crystal & space group & system & functional & remark & result \\
\hline
amorphous ternary oxide containing indium and zinc in a mole ratio of 2 to 1 & - & 96 O atoms, defect-free, melt-quenched sample 1 & DFT (r2SCAN) & not checked against measurements; a learned potential made the glass & mean initial-state 1s binding energy of the 9 O atoms bound to 2 In and 1 Zn minus that of all O atoms -0.16 eV; mean initial-state 1s binding energy of the 19 O atoms bound to 2 In and 2 Zn minus that of all O atoms -0.04 eV; initial-state O 1s core-level shift (CLS) from the mean binding energy of all O sites, averaged over the 13 with 3 In nearest neighbours -0.23 eV; mean initial-state 1s binding energy of the 25 O atoms bound to 3 In and 1 Zn minus that of all O atoms 0.07 eV; initial-state O 1s core-level shift (CLS) from the mean binding energy of all O sites, averaged over the 17 with 4 In nearest neighbours 0.17 eV; mean initial-state 1s binding energy of the 5 O atoms bound to 1 In and 3 Zn minus that of all O atoms 0.01 eV \\
non-crystalline In–Ga–Zn oxide with [In]:[Ga]:[Zn] = 2:1:1 & - & O atom (bonded to 3 In and 1 Zn; 2.66 Å from the defect) at an O vacancy (charge +2; the missing O was bonded to 2 In and 1 Zn; nearest metals In at 2.2 Å, Zn at 2.4 Å, In at 2.4 Å, In at 3.1 Å and Zn at 3.2 Å) & DFT (r2SCAN) & such values missed their lab check; a learned potential made the glass & ¹⁷O quadrupolar coupling constant C_Q -3.01 MHz; quadrupolar asymmetry parameter η$_Q$ 0.50 \\
the reaction W((CH3)3CN)2(N(CH3)2)2* → W(CH3C(CH2)(CH3)N)((CH3)3CN)(N(CH3)2)2* + H* on W(110) & - & - & rev-vdW-DF2 & - & r(C···H) of the scissile bond in the transition structure 1.51 Å; modulus of the imaginary harmonic frequency of the transition structure on a rigid slab 1132 cm-1; net Bader charge of the adsorbate at the transition state -1.55 e; ZPE correction to the forward barrier -0.16 eV \\
wurtzite BeO & - & P$_{O}$, each chemical potential set to the energy per atom of the pure element & rev-vdW-DF2 with HSE06 band edges & not checked against measurements & ΔH$_f$ (E$_F$ = E$_{VBM}$ + E$_g$/2) 11.02 eV; favored charge state for the Fermi level at the gap center -1 e \\
low-density a-InGaZnO$_4$ (ρ = 5.53 g/cm³) & - & Zn atom (neighbours O at 1.93, 1.95 and 1.98 Å; H at 1.70 Å; nearest metal Ga at 3.07 Å; 1.7 Å from the defect) at an O vacancy holding two H (charge 0; as two H on metals; the missing O was bonded to 2 In and 1 Zn; nearest metals In at 2.0 Å, Zn at 2.1 Å, In at 2.1 Å, Zn at 3.6 Å and Zn at 3.6 Å) & LAK ΔSCF on r²SCAN geometries & not checked against measurements; a learned potential made the glass & Zn 2p BE shift vs. mean Zn BE of the defect-free film 0.03 eV \\
H elimination from adsorbed cyclo[CCCHCHCH] to adsorbed cyclo[CCCCHCH] plus adsorbed H on the Al-terminated RuAl(100) surface & - & - & harmonic transition-state theory on optB88-vdW//rev-vdW-DF2 & the same calculation in rev-vdW-DF2 missed its lab check on barriers & log10 of the rate constant of the forward reaction in s⁻¹ at 200 °C -10.1; log10 of the rate constant of the forward reaction in s⁻¹ at 300 °C -5.9; log10 of the rate constant of the forward reaction in s⁻¹ at 400 °C -3.0; log10 of the reverse rate coefficient in s⁻¹ per surface site at 300 °C, for unit coverages of the reacting species 3.9 \\
carbon–aluminum neutral-atom pair in isolation & - & lowest state found, E(AB) − E(A) − E(B) & scalar-relativistic MP2 & not checked against measurements & interatomic potential energy U(r) at r = 0.3 Å 867.6 eV; interatomic potential energy U(r) at r = 0.35 Å 609.0 eV; interatomic potential energy U(r) at r = 0.4 Å 434.4 eV; interatomic potential energy U(r) at r = 0.45 Å 314.8 eV; interatomic potential energy U(r) at r = 0.5 Å 232.0 eV; interatomic potential energy U(r) at r = 0.6 Å 132.9 eV \\
alpha-Al2O3 & R-3c & Cu on Al's site, charge -1, spin 1/2, about C1 symmetry, nucleus: O with 3 Al at 1.83 to 1.94 Å and 1 Cu at 1.92 Å, 1.92 Å from the atom with the most spin, mean of 2 alike & r²SCAN on HSE06 geometries & in a test radical the isotropic part was over 25% off the all-electron value & Fermi contact hyperfine coupling a$_{iso}$ of ¹⁷O -47.7 MHz; A$_{dip}$(¹⁷O) (A∥ = A$_{iso}$ + 2A_dip) -15.8 MHz \\
Zn substituting for Cu at the (101)[010] symmetric tilt grain boundary in θ-CuAl2 & - & most stable site, one solute atom per 0.92 nm² & DFT (r2SCAN) & a lower structure of the clean boundary exists & shortest Zn-Cu distance from the solute 2.48 Å; shortest Zn-Al distance from the solute 2.53 Å; V$_{Vor}$(Zn solute) 13.6 Å³ \\
polar orthorhombic HfO$_2$ with Ce substituting for 18.8% of the cations & - & zero stress, single Hf$_{26}$Ce$_6$O$_{64}$ SQS, homogeneous polarization switching via the tetragonal phase & DFT (r2SCAN) & not checked against measurements & ferroelectric switching barrier 42.9 meV per formula unit; end-point energy difference of the switching path (final minus initial) at fixed dopant arrangement 1.1 meV per formula unit; switched charge density along c divided by two (P$_s$) 43.7 μC/cm² \\
gas-phase dissociative electron attachment e⁻ + SnMe3(OPh) → SnMe2(OPh)⁻ + CH3 & - & - & B2GP-PLYP-D3(BJ)//ωB97X-D3(BJ) & not checked against measurements & thermodynamic energy threshold E$_{thr}$ at 0 K 0.50 eV \\
β-Si3N4 & P63/m & Cr on Si's site, charge 0, spin 1, about Cs symmetry & DD-PBE0 on HSE06 geometries & - & net unpaired spin on all chromium atoms combined 1.91 electrons; net unpaired spin on all nitrogen atoms combined 0.04 electrons; net unpaired spin on all silicon atoms combined 0.05 electrons \\
the gas-phase dissociative electron attachment e⁻ + IrCp(C2Me2)(CO) → Ir(C2Me2)(CO) + Cp⁻ & - & C2Me2: 2-butyne & B2GP-PLYP-D3(BJ)//ωB97X-D3(BJ) & not checked against measurements & thermodynamic energy threshold E$_{thr}$ at 0 K 2.22 eV \\
atomic Cl adsorbate on the Si termination of PtSi(011) (b < a < c) & - & - & r²SCAN+rVV10//rev-vdW-DF2 & the same calculation in rev-vdW-DF2 missed its lab check & ΔE$_{ads}$ (negative for stable adsorption) -4.00 eV; formation energy w.r.t. HCl(g) + H$_2$(g) -1.73 eV \\
wurtzite AlN & P63mc & interstitial H next to interstitial N, charge 0, C1 symmetry, atom: the defect's H, with 1 N as neighbours & DFT (r2SCAN) & - & H···N distance to the nearest acceptor that the N–H bond points toward 2.14 Å; D···A distance (N–H···N, nearest acceptor faced by the bond) 3.02 Å; θ(N-H...N) to the closest acceptor in front of the N-H bond 143 degrees \\
Cl atom transfer from adsorbed SiClN(CH$_3$)$_2$ to the Si-terminated Mo$_5$Si$_3$(110) surface, leaving SiN(CH$_3$)$_2$* & - & - & rev-vdW-DF2 & not checked against measurements & ΔE$_r$ (each adsorbed species calculated separately) -0.53 eV \\
(031)-oriented twin boundary within monoclinic HfO$_2$ & - & - & DFT (r2SCAN) & - & minimum Hf-Hf distance 2.93 Å; smallest Hf-O interatomic separation 1.98 Å; minimum O-O distance 2.35 Å \\
WS$_2$/Ga$_2$S$_3$ heterobilayer with polar α-In$_2$Se$_3$-type Ga$_2$S$_3$ & - & 2×2 on √3×√3 cells, rotated by 30°, the polar layer strained to fit & r²SCAN+rVV10 & not checked against measurements & biaxial strain of the α-In2Se3-type Ga2S3 layer 1.99 %; magnitude of the electrostatic potential step across a lone α-In2Se3-type Ga2S3 layer on this lattice 1.535 V; in-plane biaxial strain of the WS$_2$ layer 0.00 % \\
gas-phase reaction SiH3(NsBu2) + H2O → SiH2(NsBu2)(OH) + H2 & - & - & PBE0-D3(BJ) & - & reaction enthalpy ΔH$_r$ at T = 298 K -89.4 kJ/mol; ΔS$_{rxn}$ at 298 K and 1 bar -44 J/(mol K) \\
bare (0001)-oriented cobalt surface & - & intact adsorbed MoCl5, 1.19 nm⁻² coverage & r²SCAN on r²SCAN+rVV10 geometries & at best metastable, as a reacted form is lower & WF after adsorption 5.51 eV \\
Rh(cyclo[CCHCHCHCH])(CO)2 adsorbed on Al/Rh-terminated RhAl(110) & - & - & r²SCAN+rVV10//rev-vdW-DF2 & the same calculation in rev-vdW-DF2 missed its lab check & E$_{form}$ using solid Rh and CH$_4$, H$_2$O and H$_2$ gases as references 8.88 eV \\
B-substituted wurtzite Al$_{0.67}$Sc$_{0.33}$N (16.7% cation-site substitution) & - & (0001) layer biaxially strained by +1%, one quasi-random Al$_{24}$Sc$_{16}$B$_8$N$_{48}$ structure, one polar domain & DFT (LDA) & the same calculation in r2SCAN+rVV10 missed its lab check & d$_{33}$,f along the film normal 18.56 pm/V \\
gaseous Mo(MeCp)(CO)2 & - & name: dicarbonyl(methylcyclopentadienyl)molybdenum & r²SCAN-D4//ωB97X-D3(BJ) & not checked against measurements & vertical electron affinity EA_v 1.37 eV; electron affinity E(optimized neutral) − E(optimized anion) 1.62 eV; anion vertical detachment energy 1.86 eV \\
the reaction SiHBr* → SiBr* + H* on Si-terminated NbSi2(10-12) & - & - & rev-vdW-DF2 & - & r(Si···H) of the scissile bond in the transition structure 1.94 Å; modulus of the imaginary harmonic frequency of the transition structure on a rigid slab 382 cm-1; net Bader charge of the adsorbate at the transition state -0.48 e; ZPE correction to the forward barrier -0.05 eV \\
the reaction CoCp2* + H* → Co(Cp)* + CpH* on Co/Si-terminated CoSi(100) & - & - & harmonic transition-state theory on RPBE//rev-vdW-DF2 & the path may rise further; only an estimate, as no saddle converged & log₁₀(k$_1$/s⁻¹), forward step, per site with θ = 1 for each adsorbed reactant, T = 200 °C -5.5; log₁₀(k$_1$/s⁻¹), forward step, per site with θ = 1 for each adsorbed reactant, T = 300 °C -2.2; log₁₀(k$_1$/s⁻¹), forward step, per site with θ = 1 for each adsorbed reactant, T = 400 °C 0.1; log10 of the reverse rate coefficient in s⁻¹ per surface site at 300 °C, for unit coverages of the reacting species -11.1 \\
bare (110)-oriented molybdenum surface & - & C atom (bonded to O and Mo, and to 3 Mo of the surface; C-O 1.25 Å, C-Mo 2.26 Å, C-surface Mo 2.07 to 2.62 Å) of intact adsorbed Mo(CO)6, 0.89 nm⁻² coverage & PBEsol ΔSCF on r²SCAN+rVV10 geometries & its lab check passed, but had no case like this; partly dissociated, with a bond stretched by over 18% & BE(C 1s) relative to the Fermi edge with single-line experimental calibration 285.14 eV \\
gaseous Ni(tmeda)(HCOO)Cl & - & tmeda: tetramethylethylenediamine & ωB97M-V//ωB97X-V & - & spin multiplicity of the ground state 3 \\
interstitial atom of Ga sitting inside the free-standing GaSe monolayer & - & - & rev-vdW-DF2 & the same atoms are lower as another defect; such values missed their lab check & (+/0) donor level above the valence band 1.19 eV; (+/0) donor level below the conduction band 0.67 eV; ε(+1/0) vs. vacuum -4.82 eV; (0/-) acceptor level above the valence band 1.47 eV; (0/-) acceptor level below the conduction band 0.40 eV; ε(0/-1) vs. vacuum -4.55 eV \\
oxygen vacancy in amorphous In–Ga–O (In:Ga = 1:2) & - & - & HISS & a learned potential made the glass; not checked against measurements; some of its traps are shallow in r2SCAN, and may ionise in a larger cell & std. dev. of the charge-state transition level ε(+2/0) over sites 0.52 eV; site-to-site standard deviation of the +2/0 thermodynamic transition level, allowing any energy-lowering hop in each charge state 0.42 eV; σ of the (+2/0) transition level over sites, same site for both charge states 0.43 eV \\
the gas-phase dissociative electron attachment e⁻ + SiF3(O2CH) → SiF2(O2CH) + F⁻ & - & - & ωB97M-V//ωB97X-D3(BJ) & not checked against measurements & thermodynamic energy threshold E$_{thr}$ at 0 K 3.45 eV \\
non-crystalline In–Ga–Zn oxide with [In]:[Ga]:[Zn] = 1:3:2 & - & O atom (bonded to 2 Ga and 1 Zn; 3.65 Å from the defect) at interstitial H (charge -1; as H on metal; nearest metals Ga at 1.5 Å, Zn at 2.6 Å, Ga at 3.0 Å, Ga at 3.0 Å and Ga at 3.1 Å) & DFT (r2SCAN) & not checked against measurements; a learned potential made the glass; usually not the lowest form at this charge; without the cell's charged background, about 0.2 eV higher per unit of positive charge; with the core hole its sign may differ & ΔE$_B$(O 1s, initial state) with respect to the pristine-film O average -0.47 eV; initial-state O 1s core-level binding energy shift relative to the same atom in the defect-free structure 0.04 eV \\
gaseous LaCl3(NHMe2)⁺ & - & doublet, in loosely held pieces, cation of: trichloro(dimethylamine)lanthanum & ωB97X-D3(BJ) & - & net Hirshfeld charge on the La atom 1.01 e; least positive Hirshfeld charge at a single Cl center -0.28 e; most positive Hirshfeld charge on a single Cl atom -0.27 e; Hirshfeld spin population on the La atom 0.00; Hirshfeld spin population on each Cl atom 0.00 \\